Task: estimate the RPBE + transition-state theory with r2SCAN vibrations result for ZrAl3 (Pm-3m) (off-stoichiometric, +0.2 at.% Al) (remark: the same calculation in r2SCAN missed its lab check on diffusion in compounds; a lower path may exist).
Answer: Arrhenius activation energy at 300 °C of the net-transport (not tracer) diffusivity of Zr 3.15 eV, log10 of the net-transport (not tracer) diffusivity of Zr in cm²/s at 100 °C -40.5, log10 of the net-transport (not tracer) diffusivity of Zr in cm²/s at 300 °C -26.2 and log10 of the net-transport (not tracer) diffusivity of Zr in cm²/s at 400 °C -22.1

Q: What does optB88-vdW//rev-vdW-DF2 give for the loss of one I atom from adsorbed CH3I to the W(110) surface, leaving CH3* and I* (remark: not checked against measurements)?
A: The reaction energy (each species adsorbed separately) is -2.08 eV.